Computed values

| formula | symmetry | system | theory | remark | WF [eV] |
|---|---|---|---|---|---|
| Nb6PtGa | I4/mmm, tetragonal | (100) surface, 4.8 Å thick | hybrid DFT (HSE06) | - | 4.52 |
| Pd5Cu2Sb | I4/mmm, tetragonal | (100) surface, 10.1 Å thick | r2SCAN+SOC | - | 4.65 |
| Ta2W3Mo2 | - | (10-11)-oriented slab, thickness: approx. 11 Å, indexing: ordered cell, substitution: Nb for outermost Ta | DFT-LDA | - | 3.61 |
| Sr2Ni2As2N | C2/m, monoclinic | (010) surface, 7.9 Å thick | DFT (r2SCAN) | - | 3.75 |
| Pd3AuBi2Sb6 | R-3, rhombohedral | (0001) surface, 7.4 Å thick | OFR2 | - | 3.95 |
| CrRh | P4/mmm | (110) surface, 9.2 Å film | hybrid DFT (HSE06) | - | 4.41 |
| LaH2Cl | - | neutral La-site vacancy in a sheet, calculated in a cell of 72 atoms | r2SCAN+D3(BJ) | doubtful: the cell's symmetry or starting geometry may have kept it from a lower structure | 5.10 |
| Pt2NiSi4 | R-3m, rhombohedral | (10-11) surface, 9.7 Å thick | WC | - | 4.82 |
| Zr2S3 | C2/m, monoclinic | (010) surface, 10.7 Å thick | BEEF-vdW | - | 4.37 |
| Mg5In | R32, rhombohedral | (10-10) surface, 4.7 Å thick | WC | - | 3.21 |
| CaMgAuAl | C2/m, monoclinic | (100) surface, 10.3 Å thick | HSE12s | - | 2.45 |
| Nb4W3 | Cm, monoclinic | (010) surface, 6.4 Å thick | DFT (PBEsol) | - | 4.04 |
| Sb4Te3 | R-3m | (11-20) surface, 4.3 Å film | BEEF-vdW | doubtful | 4.57 |
| Cr2As | P4/nmm, tetragonal | (100) surface, 7.0 Å thick | DFT-LDA | - | 4.68 |
| YbPb | P4/mmm | (110) surface, 12.5 Å film | DFT (PBEsol) | - | 3.39 |
| La2Au2Ga | P4/mbm, tetragonal | (100) surface, 15.7 Å thick | r2SCAN+SOC | - | 3.05 |